| Formula | Symmetry | Case | Functional | Remark | γ$_{surf}$ [J/m²] | experiment |
|---|---|---|---|---|---|---|
| CdSe (cadmium selenide) | P6$_3$/mmc | (11$\bar{2}$0) slab, thickness t = 8.1 Å | PBE | - | 0.08 | - |
| hcp copper (0001) | P6$_3$/mmc | thickness t = 12.5 Å | PBEsol | - | 1.62 | Cu (Fm-3m): mean surface energy = 1.67 J/m² |
| Zr3MoC4 | C2/m | (010) surface, 8.1 Å film | PBEsol | - | 3.06 | - |
| Ga$_2$NiSe$_4$ (101) | I$\bar{4}$2m | thickness t = 9.8 Å | PET-OMat-S (machine-learned potential) | - | 0.40 | - |
| ZnS (zinc sulfide) | P4$_2$/mnm | (001) slab, thickness t = 3.8 Å | PBEsol | - | 0.48 | - |
| Mg$_2$Sb$_3$ (11$\bar{2}$0) | P$\bar{3}$m1 | thickness t = 9.6 Å | PBE+D3(BJ) | doubtful: it includes the strain energy of another functional's geometry | 0.63 | - |
| NaHFCl (11$\bar{2}$0) | R3m | thickness t = 10.2 Å | PW91 | doubtful: it includes the strain energy of another functional's geometry | 0.12 | - |
| Zn$_2$CaAs$_2$ (10$\bar{1}$1) | P$\bar{3}$m1 | thickness t = 9.7 Å | PBE | - | 0.69 | - |
| InBP$_2$ (11$\bar{2}$0) | R3m | thickness t = 7.3 Å | r2SCAN | doubtful: it includes the strain energy of another functional's geometry | 0.19 | - |
| chalcopyrite copper indium diselenide (110) | - | thickness t = 12.2 Å | PBE+D3(BJ) | doubtful: it includes the strain energy of another functional's geometry | 0.57 | - |
| CdPbSeTe (11$\bar{2}$0) | R3m | thickness t = 8.5 Å | rev-vdW-DF2 | - | 0.36 | - |
| Ta$_2$O$_5$ (tantalum pentoxide) | Pmmn | (010) slab, thickness t = 19.5 Å | PBE | doubtful: it includes the strain energy of another functional's geometry | 0.55 | - |
| MoPt2-type Ni$_2$V (001) | - | thickness t = 15.0 Å | WC | doubtful: it includes the strain energy of another functional's geometry | 3.04 | - |
| MgAgAs-type PtTiGe (110) | - | thickness t = 4.2 Å | r2SCAN | - | 1.96 | - |
| ThOSe | P4/nmm | (100) surface, 4.0 Å film | LDA | doubtful: it includes the strain energy of another functional's geometry | 0.79 | - |
| MgCdZn2O4 | Amm2 | (010) surface, 7.9 Å film | r2SCAN | - | 2.63 | - |
| CuScSi (10$\bar{1}$0) | P$\bar{6}$2m | thickness t = 21.9 Å | PBEsol | - | 2.04 | - |
| NiMnS$_2$ (10$\bar{1}$0) | R$\bar{3}$m | thickness t = 3.8 Å | LDA | - | 0.21 | - |
| SnHfO$_4$ (100) | C2/m | thickness t = 15.8 Å | PBE | - | 1.15 | - |
| InBiAsSb (11$\bar{2}$0) | R3m | thickness t = 8.2 Å | PBEsol | - | 0.40 | - |
| Au2Cu | P-3m1 | (0001) surface, 20.1 Å film | EAM (force field) | - | 1.19 | - |
| Ag$_2$Au (0001) | P$\bar{3}$m1 | thickness t = 7.2 Å | PBEsol | doubtful: it includes the strain energy of another functional's geometry | 1.14 | - |
| hcp Sr | P63/mmc | (10-10) surface, 14.5 Å film | r2SCAN | - | 0.39 | - |
| alpha-cristobalite SiO2 | P43212 | (001) surface, 5.3 Å film | LDA | doubtful: it includes the strain energy of another functional's geometry | 2.14 | SiO2 (phase not stated): mean surface energy = 0.3 J/m² |
| MoC (molybdenum monocarbide) | F$\bar{4}$3m | (110) slab, thickness t = 9.9 Å | PBEsol | - | 2.02 | - |
| In$_3$PSb$_2$ (010) | Imm2 | thickness t = 20.1 Å | PBEsol | - | 0.45 | - |
| NiCoFe (010) | Imm2 | thickness t = 3.5 Å | MEAM (force field) | - | 2.14 | - |
| SrSnP | P4/nmm | (100) surface, 10.8 Å film | r2SCAN | doubtful: it includes the strain energy of another functional's geometry | 0.74 | - |
| NbS$_2$ (niobium disulfide) | P4$_2$/mnm | (001) slab, thickness t = 8.2 Å | SevenNet-l3i5 (machine-learned potential) | - | 0.71 | - |
| MoGeSi (100) | I4mm | thickness t = 8.2 Å | LDA | doubtful: it includes the strain energy of another functional's geometry | 2.60 | - |
| layered lithium niobite (11$\bar{2}$0) | - | thickness t = 7.3 Å | LDA | doubtful: it includes the strain energy of another functional's geometry | 2.56 | - |
| NiPdCo$_2$ (110) | Pmmm | thickness t = 4.2 Å | PBE | doubtful: it includes the strain energy of another functional's geometry | 1.86 | - |